First-principles data

Compound, Space group, Case, Functional, Remark, Result
cubic Ba2 Fe1 O6 Pb1, #225, at 12 GPa, PBEsol+DMFT, not the ground state, maximum long-time d-shell magnetic moment in the paramagnetic phase 3.647 Bohr magnetons; largest instantaneous d-shell magnetic moment 3.820 Bohr magnetons
cubic Mn3 Si1, #223, at 4 GPa, PBEsol+DMFT, -, maximum long-time d-shell magnetic moment in the paramagnetic phase 0.680 Bohr magnetons; largest instantaneous d-shell magnetic moment 2.050 Bohr magnetons; m*/m_band 1.777